DFT results

crystal  symmetry  system  functional  result
rhombohedral NOZr₃  R-3  -  r2SCAN meta-GGA  shear modulus 112 GPa; Young's modulus 283 GPa
orthorhombic Rh₂BiSb (rhodium bismuth antimonide)  Pmn2₁  -  r²SCAN+rVV10  net moment 0.00 μB/atom
orthorhombic Ca₂TiO₄ (calcium titanium oxide)  Pbca  -  r2SCAN meta-GGA  density 3.68 g/cm³; energy above competing phases 23 meV/atom; cohesive energy 6.25 eV/atom
LiSbO3  Pnna  (101) surface  r²SCAN+rVV10  surface energy 1.56 J/m2
rhombohedral O₁₂P₈W  R-3m  -  r2SCAN meta-GGA  energy of formation -1.69 eV/atom
tetragonal Ca₂Mn₂NaO₁₂V₃  I4₁/acd  -  r²SCAN+U  largest atomic moment 4.15 μB; magnetisation 0.00 T; lead of parallel spins over the best other order -2 meV per magnetic atom
orthorhombic PdPtSb₂Se₂  Pca2₁  -  r²SCAN+rVV10  net moment 0.00 μB/atom
monoclinic Ti₄Ta₂C₅ (titanium tantalum carbide)  C2/m  -  r2SCAN meta-GGA  density 8.09 g/cm³; energy above competing phases -25 meV/atom; cohesive energy 7.57 eV/atom; states at Fermi level 0.32 per eV per atom